{"compound": "Nb2Sn3S10", "space_group": "C2/m", "system": "+1.5% shear strain between [010] and [100]", "method": "HSE06+D3(BJ)", "remark": "doubtful: the cells may differ in a second way, such as a distortion that only some of them made, so their differences needn't come from the stated change", "calculated band gap Eg [eV]": 0.76}
{"compound": "Hg3Zn3S4Se2", "space_group": "P3m1", "system": "+1.5% uniaxial strain along [11-20]", "method": "PBEsol+D3", "remark": "doubtful", "calculated band gap Eg [eV]": 0.00}